According to GGA-PBEsol, WInO4 (space group Cmmm) has an energy of formation of -1.87 eV/atom.

According to mBEEF, Al3B4N5As2 (space group Imm2) has an energy of formation of -0.61 eV/atom.

At the GGA-PBEsol level, Co2Ni2Cu3 (space group Imm2) shows an energy of formation of 0.11 eV/atom.

According to HSE, BaLuP2O8 (space group P-3m1) (remark: doubtful: it includes the strain energy of another functional's geometry) has an energy of formation of -2.72 eV/atom.

According to r²SCAN, LiAlSnPbO6 (space group R3) has an energy of formation of -2.05 eV/atom.

According to vdW-DF3-opt1, CaP4 (space group P2_1/c) has an energy of formation of -0.52 eV/atom.

According to rev-vdW-DF2, MnWS2Se2 (space group P-3m1) has an energy of formation of -0.51 eV/atom.

According to HSE, Y3As2Bi (space group P-3m1) (P-3m1 order with 17% unlike pairs) (remark: doubtful: it includes the strain energy of another functional's geometry) has an energy of formation of -1.58 eV/atom.

According to HSE, Ni2BiSbAs2 (space group P2_1) (remark: doubtful: it includes the strain energy of another functional's geometry) has an energy of formation of -0.20 eV/atom.

According to GGA-PBEsol, Ag2ZnSnS2Te2 (space group Ama2) has an energy of formation of -0.19 eV/atom.

At the r²SCAN level, Sb4As2SeS2 (space group P1) (P1 order) (remark: doubtful: it includes the strain energy of another functional's geometry) shows an energy of formation of -0.08 eV/atom.

At the revTPSS level, Na2BaMnP2O8 (space group P-3m1) (remark: doubtful: it includes the strain energy of another functional's geometry) shows an energy of formation of -2.35 eV/atom.

According to HSE, B5AlN4Sb2 (space group R3) (remark: doubtful: it includes the strain energy of another functional's geometry) has an energy of formation of -0.03 eV/atom.

According to r²SCAN, Mg2ZnHgTe4 (space group Aem2) has an energy of formation of -0.70 eV/atom.

According to rev-vdW-DF2, NbWAl6 (space group C2/m) (remark: doubtful: it includes the strain energy of another functional's geometry) has an energy of formation of -0.27 eV/atom.

At the r²SCAN level, YTiZr6 (space group P-6m2) shows an energy of formation of 0.07 eV/atom.